First-principles data

## Ruddlesden-Popper distrontium stannate in No. 139, interstitial H
r2SCAN with HSE06 band edges results
transition level above valence band (+1/-1): 3.40 eV
transition level below conduction band (+1/-1): 1.11 eV

## ZnLaPO in No. 129, (100) surface, ZnLaPO-terminated, with ZnLaPO beneath, from the bulk band edges
HSE results
ionization energy: 4.2 eV

## CuHg$_{2}$AlTe$_{4}$ (copper mercury aluminum telluride) in No. 31, Te-site vacancy, Wyckoff site 2a, x = 0, y = 0.14, z = 0.65
r2SCAN+rVV10 with HSE06 band edges results
transition level above valence band (0/-2): 0.67 eV
transition level below conduction band (0/-2): 0.34 eV

## Nb$_{2}$S$_{9}$ (niobium sulfide) in No. 2, As-on-S substitution, 2i site, fractional coordinates 0.01, 0.58, 0.79, growth regime where this defect forms most readily
r2SCAN+rVV10 with HSE06 band edges results
formation energy with Fermi level in mid gap: 0.35 eV